DFT results

r²SCAN gives a Ga atom (neighbours O at 1.81, 1.83 and 1.91 Å; H at 1.64 Å; nearest metal In at 3.14 Å; 1.64 Å from the defect) at an O vacancy holding two H (charge +2; as one H on metal and a hydroxyl; the missing O was bonded to 2 In and 1 Ga; nearest metals Ga at 1.7 Å, In at 2.0 Å, In at 2.4 Å, Ga at 3.3 Å and Zn at 3.8 Å) in amorphous InGaZnO4 of low density (4.75 g/cm³) (remark: such values missed their lab check; a learned potential made the glass) a C_Q (e²qQ/h) of ⁷¹Ga of 20.6 MHz and a quadrupole asymmetry parameter η of 0.52.
r²SCAN+rVV10 predicts that a Co atom (in a molecule with no bond to the surface; bonded to 5 C and Co; one of 2 alike) of intact adsorbed dicobalt hexacarbonyl tert-butylacetylene on amorphous SiO2 bearing 4.1 OH groups per square nanometer (coverage 0.69 per nm²) (remark: one small patch, and a learned potential made the glass; the surface is metastable, as it has a lower form) has a length of the shortest cobalt–carbon bond of 1.75 Å, a maximum bond distance r_max(Co–C) of 1.95 Å, a cobalt–cobalt bond length of 2.45 Å and a vertical distance above the highest heavy atom of the adsorbate-free surface of 0.3 Å.
DD-r²SCAN gives vanadium (V, which isn't a vacancy) on Hf's site in monoclinic HfO2 in P21/c (net spin 0 μB at charge +1 and 1 μB at charge 0) (remark: the host also self-traps holes; such values missed their lab check) a vertical optical emission energy, defect to valence band, charge 0 before capture of 0.79 eV and a vertical excitation energy from the VBM to the defect level, initial charge state +1 of 3.11 eV.
r²SCAN+rVV10//rev-vdW-DF2 predicts that the reaction Ru(PF3)5(g) + 10 NH3(g) → Ru(s) + 5 N2(g) + 5 PH3(g) + 15 HF(g) (remark: this method missed its lab check, putting depositions too far uphill) has an electronic contribution to the reaction energy of 20.45 eV, a reaction free energy ΔG(T = 200 °C, pi = 1 bar for each gas) of 8.49 eV, a reaction free energy ΔG(T = 300 °C, pi = 1 bar for each gas) of 6.44 eV and a reaction free energy ΔG(T = 400 °C, pi = 1 bar for each gas) of 4.38 eV.